DFT results

According to GGA-PBEsol, C40 tantalum digermanide has a B0 of 166 GPa.

According to SevenNet-0 (machine-learned potential), Ti₃Co₃GeSi₂ (P-6, hexagonal) has a formation enthalpy of -0.8 eV per atom.

According to r²SCAN, SrAg₃Ga (I4mm, tetragonal) has a theoretical density of 7.039 g cm⁻³, a mean nearest-neighbour distance of 2.734 Å, a cell parameter a of 4.765 Å, a c of 9.994 Å and an average distance from the Ag site to its first coordination shell of 2.705 Å.

According to SevenNet-l3i5 (machine-learned potential), TiFeN (P4/nmm) (remark: without LO-TO splitting) has a maximum zone-center phonon frequency (no LO-TO splitting) of 585 cm-1.

According to TM, MgSc₃Au₂ (P4/mmm, tetragonal) has a theoretical band gap of 0.0 eV.

According to r2SCAN-L, InFeIr2 (P4/mmm) (P4/mmm order with 67% unlike pairs) has a N(E) within ~0.4 eV of EF of 0.543 states/eV per atom, a spin polarisation near the Fermi level of -35.76 % and a max. atomic spin moment ms of 3.163 μ_B.

According to MACE-MPA-0 (machine-learned potential), Sc₄P₃Bi (Pm-3m, cubic) (remark: without LO-TO splitting) has a maximum zone-center phonon frequency (no LO-TO splitting) of 303 cm-1.

According to GW (G₀W₀@HSE06), C₂Cl₄N₃P (Cmcm, orthorhombic) (pressurized to 6 GPa) has a theoretical band gap of 5.7 eV.